Computed values

HSE06 gives Ca on Ga's site next to interstitial H in wurtzite GaN in P63mc (charge +1, spin 1/2, about C1 symmetry, nucleus: Ga with 4 N at 1.92 to 1.96 Å, 1.96 Å from the atom with the most spin) (remark: the isotropic part lacks core polarization) a gallium-69 contact hyperfine constant of -105 MHz and an axial hyperfine coupling constant b of ⁶⁹Ga (with A∥ = a + 2b) of 1.91 MHz.